At the PBEsol on r2SCAN+rVV10 geometries level, a shorted parallel-plate capacitor made of (0001)-oriented WZ Al0.67Sc0.33N and (111)-oriented, titanium-terminated TiN electrodes (8 cation planes thick, ordered alloy with zigzag chains of the rarer cation, rock-salt TiN strained to fit the film, abrupt single-domain model, polarized from bottom to top, with one added H atom in the layer of cation plane 2 from the bottom, one per 55 Å², neutral cell) (remark: not checked against measurements; the electrode is strained by up to 5.6%) shows a formation energy of the inserted hydrogen atom relative to H2 at 0 K, uncorrected of 1.48 eV. According to DFT (PBEsol), Si interstitial migration in boron nitride (BN) (F-43m, no. 216) (path: the lowest for long-range travel, charge +2) (remark: a rival form or path lies close; not checked against measurements) has an activation volume for migration (positive when the barrier increases with pressure) of -1.6 Å³, a strain derivative of the migration barrier for biaxial strain in the (001) plane (tensile positive), minimum over orientations of 19 meV/%, a highest slope of migration energy vs. tensile biaxial strain in the (001) plane among hop orientations of 137 meV/%, a (∂Em/∂ε)_min over orientations, uniaxial stress along [110], tension positive of -92 meV/% and a (∂Em/∂ε)_max over orientations, uniaxial stress along [110], tension positive of 165 meV/%. At the HSE06 ΔSCF on r2SCAN geometries level, an O atom (neighbours Ga at 1.82 Å (which has 4 O), Ga at 1.83 Å (4 O), Ga at 2.08 Å (3 O); 3.13 Å from the defect) at an O vacancy holding one H (charge -1; as H on metal; the missing O was bonded to 4 Ga; nearest metals Ga at 1.4 Å, Ga at 1.8 Å, Ga at 2.3 Å, Ga at 2.5 Å and Ga at 3.3 Å) in amorphous In-Ga oxide (In:Ga = 1:5) (remark: not checked against measurements; a learned potential made the glass; it may ionize in a larger cell; metals trap two of the electrons, and in HSE06 such forms are almost never as stable as charge +1; without the cell's charged background, about 0.2 eV higher per unit of positive charge) shows an O 1s core-level binding energy shift relative to the O average in the defect-free film of -0.19 eV. At the r2SCAN+rVV10 level, rearranged F-containing amorphous SiO2 after adsorption of 4.1 HF/nm² (simulation cell with a 1.45 nm² cross-section parallel to the surface) (remark: a rebuilt layer, which a real surface needn't reach; from a provisional projection; one patch of a glass that a learned potential made) shows an average ICOHP per intact Si–O backbond prior to modification, for raised surface Si coordinated to 1 added F of -9.15 eV and a mean ICOHP of unbroken Si–O backbonds after surface modification (lifted surface Si bound to 1 added F) of -9.06 eV. According to DFT (r2SCAN), an unsupported (0001) film with a thickness of 3.02 nm, made of molybdenum monophosphide (MoP) (P-6m2, no. 187) (19-atomic-layer slab, Mo termination on both surfaces, ordered O overlayer adsorbed on the upper one at a coverage of 5.5 atoms/nm², 300 K, current ∥ [11-20], atomic-sphere projection) has a surface-state fraction GSS/G of the ballistic conductance (states over 75% localised within 5 Å of the surface) of 9 %. According to hybrid DFT (HSE06), C on Si's site next to Mg on Si's site in 4H-SiC (P63mc) (4H polytype, charge -1, spin 1/2, on the quasi-cubic site of Si and the quasi-cubic site of Si, about C1 symmetry, nucleus: C with 4 C at 1.57 to 1.67 Å, part of the defect, 1.57 Å from the atom with the most spin) has a ¹³C hyperfine A-tensor eigenvalue closest to zero of -18.7 MHz, an intermediate-magnitude principal value of the ¹³C hyperfine tensor of -21.9 MHz, a principal ¹³C hyperfine coupling constant of largest magnitude of -23.4 MHz and a part of the ¹³C hyperfine constant a_iso due to core-electron spin polarization of 1.33 MHz. At the DFT (PBEsol) level, cobalt metal (Co) (P6_3/mmc, no. 194) (one-dimensional strain normal to (10-10), laterally clamped) shows a μ_tot (per 2-atom cell, 0% tensile strain) of 3.14 Bohr magnetons, a μ_tot (per 2-atom cell, 1.2% tensile strain) of 3.16 Bohr magnetons, a μ_tot (per 2-atom cell, 3% tensile strain) of 3.18 Bohr magnetons, a μ_tot (per 2-atom cell, 6% tensile strain) of 3.23 Bohr magnetons, a μ_tot (per 2-atom cell, 9% tensile strain) of 3.27 Bohr magnetons and a μ_tot (per 2-atom cell, 12% tensile strain) of 3.32 Bohr magnetons. According to r2SCAN+rVV10 on r2SCAN geometries, one impact of a neutral 50 eV Ne atom on pristine Si(100) in the p(2×2) asymmetric-dimer structure (normally incident on a substrate at 0 K, aimed 0.1 Å off the outermost silicon atom, along a line 0.10 Å from top-layer silicon and 1.82 Å from silicon 1.4 Å beneath the top) (remark: not checked against measurements; the pseudopotentials make the closest collision's repulsion too low; the slab is thin for this impact; not converged with the k-mesh; one trajectory, not a mean) has a net energy change of the relaxed slab plus any departed species at rest, relative to the pristine slab and the free projectile of 9.46 eV. At the PBEsol ΔSCF on r2SCAN geometries level, a defect pair of La replacing Hf and C replacing O in ordered Hf0.5Zr0.5O2 (Pc, no. 7) (polar orthorhombic phase, Hf and Zr in alternate (001) planes, charge -1, on the O site with 2 Hf at 2.12 to 2.24 Å and 2 Zr at 2.15 to 2.26 Å, atom: C with 1 O at 1.55 Å, 2 Zr at 2.12 to 2.36 Å, 1 Hf at 2.13 Å and 1 La at 2.47 Å, part of the defect) (remark: such values missed their lab check) shows a C 1s binding energy minus that of carbon substituting for oxygen in charge state -2 of 2.48 eV. At the LAK on r2SCAN geometries level, S-substituted 4H-SiC (P63mc, dopant concentration 7.6×10²⁰ cm⁻³, 1.56% of Si positions) (neutral periodic dopants at a hexagonal site (4 C neighbours), undoped r2SCAN lattice, m site symmetry, no spin-orbit) (remark: not checked against measurements; another form is close in energy, and other methods may prefer it) shows a shift on doping of the fourth-lowest level into which the conduction band edge splits of 0.534 eV and a spectral weight fraction of the fourth-lowest component of the split conduction band edge of 7 %. According to HSE06-D3(BJ)//r2SCAN+rVV10, the reaction O-Zr(NMe2)3* + H2O → O-Zr(NMe2)2(OH)* + HNMe2 (co-reactant's ligand exchange; following O-H* + Zr(NMe2)4 → O-Zr(NMe2)3* + HNMe2; the grafted Zr is bonded to two O of the surface) on hydroxylated monoclinic HfO2(-111) surface with terminal and bridging OH densities of 2.3 and 2.3 nm⁻², respectively (cell cross-section 1.31 nm² parallel to the surface) (remark: not checked against measurements) has a reactant adsorption energy (negative if bound) of -1.26 eV, a reaction energy with both reactants and products at infinite separation of -0.64 eV, a pre-desorption reaction energy, from separated reactants to adsorbed products of -1.08 eV and an E_des (product) of 0.44 eV. At the LAK on r2SCAN geometries level, a Ga atom (bonded to 4 O; 3.66 Å from the defect) at an O vacancy (charge +2; the missing O was bonded to 2 Ga and 1 Zn; nearest metals Ga at 2.0 Å, Ga at 2.4 Å, Zn at 2.7 Å, Ga at 3.5 Å and Ga at 3.7 Å) in amorphous GaZnO_x (Ga/Zn = 1/1) (remark: such values missed their lab check; a learned potential made the glass) shows a ⁷¹Ga quadrupole coupling C_Q (eQV_zz/h) of -20.4 MHz.